We ran r2SCAN on HSE06 geometries on Fe substituting for Si in zinc-blende SiC (3C, q=+2, S=1, ≈T_d) (remark: may be spin-contaminated) and found that its spin population summed over all C atoms is -0.47 electrons, its spin population summed over all Fe atoms is 2.29 electrons and its spin population summed over all Si atoms is 0.17 electrons.
We ran r2SCAN on HSE06 geometries on a pair made of Mg on a lattice site and Si on a lattice site in C (space group Fd-3m) (-1 charge state, S = 1/2, symmetry close to Cs) and found that its spin population summed over all C atoms is 0.96 electrons, its spin population summed over all Mg atoms is 0.02 electrons and its spin population summed over all Si atoms is 0.01 electrons.